Calculated properties

calcium monophosphide (CaP) (space group P$\bar{6}$2m) | a thermal average over PBEsol's bands (fitted to HSE06's) | electrons' conductivity mass on HSE06's bands: 0.320 mₑ